{"formula": "Hg3As4O12I2", "sg": "P-1", "xc": "r²SCAN+rVV10", "cell volume per atom [Å3/atom]": 16}
{"formula": "Tl2Ba2GeSe5", "sg": "I4/m", "xc": "r²SCAN", "cell volume per atom [Å3/atom]": 31}
{"formula": "Ta2Mn3Cu", "sg": "P63/mmc", "xc": "r²SCAN", "cell volume per atom [Å3/atom]": 14}
{"formula": "InGaO2", "sg": "I4mm", "xc": "r²SCAN", "cell volume per atom [Å3/atom]": 16}
{"formula": "SrPtSe2", "sg": "P21/c", "xc": "r²SCAN", "cell volume per atom [Å3/atom]": 26}
{"formula": "LiMn2Ga", "sg": "F-43m", "xc": "r²SCAN", "cell volume per atom [Å3/atom]": 14}
{"formula": "BiCuVO6", "sg": "P21/m", "xc": "r²SCAN+rVV10", "cell volume per atom [Å3/atom]": 15}
{"formula": "Mg2RhH5", "sg": "P4/nmm", "xc": "r²SCAN", "cell volume per atom [Å3/atom]": 9}
{"formula": "Fe8O9(OH)6", "sg": "C2", "xc": "r²SCAN+U+rVV10", "cell volume per atom [Å3/atom]": 9}
{"formula": "CuMn2Cr2VS8", "sg": "Imm2", "xc": "r²SCAN", "cell volume per atom [Å3/atom]": 18}
{"formula": "PtV2Te3", "sg": "P3m1", "xc": "r²SCAN+rVV10", "cell volume per atom [Å3/atom]": 23}
{"formula": "InTiIrO5", "sg": "Cc", "xc": "r²SCAN+U", "cell volume per atom [Å3/atom]": 12}
{"formula": "LaAlTcO5", "sg": "C2/c", "xc": "r²SCAN", "cell volume per atom [Å3/atom]": 13}
{"formula": "Ca4NiO5", "sg": "Pmma", "xc": "r²SCAN+U", "cell volume per atom [Å3/atom]": 13}
{"formula": "VWNi2", "sg": "P21/m", "xc": "r²SCAN", "cell volume per atom [Å3/atom]": 12}
{"formula": "MnAl3", "sg": "P42/mnm", "xc": "r²SCAN", "cell volume per atom [Å3/atom]": 16}